First-principles data

Q: What does PET-OMat-S (machine-learned potential) give for Co<sub>4</sub>NiSi<sub>10</sub> (cobalt nickel silicide) [C2/m]?
A: The volume per atom is 12.8 Å³/atom.

Q: What does DFT-PBEsol give for HfZrSi<sub>2</sub>O<sub>8</sub> [I-4m2] (under biaxial strain of -4.5% in the (110) plane) (remark: doubtful)?
A: The strain-induced change in total energy is 49.13 meV per atom.

Q: What does LAK give for a sheet of PtS2?
A: The computed minimum vertical band gap is 2.300 eV.

Task: estimate the DFT-PBEsol result for TaNbCo6 [P-6m2].
Answer: DOS within ~0.2 eV of E<sub>F</sub> 0.939 states/eV per atom

Task: estimate the DFT-PBE result for Y<sub>2</sub>GeSiO<sub>7</sub> [Cm] (under biaxial strain of -0.75% in the (010) plane).
Answer: volume per atom 13.8 Å³/atom

Task: estimate the PBE+D4 result for Cd<sub>4</sub>SiS<sub>6</sub> [Cc] (applied [010]–[001] shear of +1.5%).
Answer: orientationally averaged effective hole mass (harmonic average) 1.331 m_0

Q: What does PBE+D3 give for magnesium silicon nitride [R3m]?
A: The lowest zone-center optical phonon frequency (negative if imaginary) is 189.8 1/cm.

Q: What does DFT-PBE give for ScTaGe<sub>4</sub> (scandium tantalum germanide) [F222]?
A: The volume per atom is 17.2 Å³/atom.

Task: estimate the PET-OMat-S (machine-learned potential) result for In<sub>3</sub>GaAl<sub>2</sub>Sb<sub>6</sub> (indium gallium aluminum antimonide) [P3m1] (remark: without LO-TO splitting).
Answer: top zone-centre optical mode 301 1/cm

Q: What does DFT-PBEsol give for wurtzite silicon carbide?
A: The E<sub>form</sub> is -0.27 eV/atom.
Measurements on SiC (phase not stated) find a formation enthalpy of -65.3 kJ/mol (298 K, marked uncertain).

Task: estimate the DFT-PBE result for CrMoO<sub>6</sub> (chromium molybdenum oxide) [P4/mmm].
Answer: DOS within ~0.2 eV of E<sub>F</sub> 0.515 states/eV per atom

Q: What does SevenNet-l3i5 (machine-learned potential) give for PbGeZr2O6 [P4/mmm]?
A: The volume per atom is 14.6 Å³/atom.

Q: What does CHGNet 0.3.0+D3(BJ) (machine-learned potential) give for a two-dimensional crystal of W<sub>2</sub>MoTe<sub>2</sub>SSe<sub>3</sub> (under an in-plane biaxial strain of -1.5%)?
A: The strain-induced change in total energy is 4.079 meV per atom and the mean in-plane 2D stress (positive = tensile) is -1.377 N/m.

Task: estimate the HSE06@PBE result for ordered Ge<sub>0.25</sub>Si<sub>0.75</sub>O<sub>2</sub> [Immm].
Answer: computed minimum vertical band gap 5.869 eV

Task: estimate the PET-OMat-S (machine-learned potential) result for MnBN2 [P-6m2] (remark: doubtful: it includes the strain energy of another functional's geometry).
Answer: E<sub>form</sub> 0.00 eV/atom

Task: estimate the hybrid DFT (HSE06) result for Y3Sc2BN6 [P2/m].
Answer: computed minimum vertical band gap 1.330 eV